Calculations on MnOs (P6̄m2) with r²SCAN yield a stabilisation of the most favourable collinear or non-collinear magnetic structure with respect to FM of 282 meV per magnetic atom.
With r²SCAN, we obtain for W2Mn3Si (P63/mmc) a stabilisation of the most favourable collinear or non-collinear magnetic structure with respect to FM of 23 meV per magnetic atom.
With r²SCAN, we obtain for LaCo2Ge2 (I4/mmm) a stabilisation of the most favourable collinear or non-collinear magnetic structure with respect to FM of 25 meV per magnetic atom.
With r²SCAN, we obtain for La₄Ir₆O₁₉ (I23) a stabilisation of the most favourable collinear or non-collinear magnetic structure with respect to FM of 8 meV per magnetic atom.